DFT results

According to PET-OMAD-S (machine-learned potential), NiAs-type MgTe (+3% biaxial strain in the (0001) plane) has a strain-induced change in total energy of 13.40 meV per atom and a mean in-plane stress σ∥ (positive = tensile) of 2.663 GPa.
At the MACE-MPA-0 (machine-learned potential) level, Ni2Ge (P4/nmm) (+1% biaxial strain in the (001) plane) shows a strain-induced change in total energy of 1.802 meV per atom and a mean in-plane stress σ∥ (positive = tensile) of 2.269 GPa.
At the MACE-MPA-0 (machine-learned potential) level, SnZnSb2 (I-42d) (-3% biaxial strain in the (110) plane) shows a strain-induced change in total energy of 13.98 meV per atom and a mean in-plane stress σ∥ (positive = tensile) of -2.297 GPa.
According to PET-OMAD-S (machine-learned potential), Nb6InGa (Pm-3) (+1.2% uniaxial strain along [111]) has a strain-induced change in total energy of 0.681 meV per atom and a σ (uniaxial, tension positive) of 0.983 GPa.
According to PET-OMAD-S (machine-learned potential), In3Ga4AlP8 (Pm) (+4.5% shear strain between [100] and [010]) has a strain-induced change in total energy of 3.416 meV per atom and a shear stress σs of 1.091 GPa.
At the MEAM (force field) level, C (C2/m) (+0.5% uniaxial strain along [100]) (remark: doubtful: it relaxed to a cell whose proportions differ from the given one's by over 8%) shows a strain-induced change in total energy of 0.079 meV per atom and a σ (uniaxial, tension positive) of 0.944 GPa.
According to MACE-MPA-0 (machine-learned potential), Ir3Ca5S12 (P-62m) (+1.6% uniaxial strain along [1-100]) has a strain-induced change in total energy of 0.701 meV per atom and a σ (uniaxial, tension positive) of 0.675 GPa.
At the MACE-MPA-0 (machine-learned potential) level, CoB (I4_1/amd) (-1% biaxial strain in the (001) plane) shows a strain-induced change in total energy of 2.082 meV per atom and a mean in-plane stress σ∥ (positive = tensile) of -4.245 GPa.
At the MACE-MPA-0 (machine-learned potential) level, BiCdAsO5 (P-1) (+3% biaxial strain in the (001) plane, other dimensions held) shows a strain-induced change in total energy of 8.996 meV per atom and a mean in-plane stress σ∥ (positive = tensile) of 2.925 GPa.
According to PET-OMat-S (machine-learned potential), alpha′-InAg3 (Pm-3m) (+1.2% uniaxial strain along [111]) has a strain-induced change in total energy of 0.679 meV per atom and a σ (uniaxial, tension positive) of 0.936 GPa.
At the PET-MAD-S 1.6 (machine-learned potential) level, W5Ti4 (I4/mmm) (+3.6% uniaxial strain along [100], other dimensions held) shows a strain-induced change in total energy of 13.32 meV per atom and a σ (uniaxial, tension positive) of 7.380 GPa.
At the HSE06 hybrid DFT level, VTi2Si2C5 (P3m1) (-1.5% biaxial strain in the (11-20) plane) (remark: doubtful) shows a strain-induced change in total energy of 5.555 meV per atom and a mean in-plane stress σ∥ (positive = tensile) of -5.225 GPa.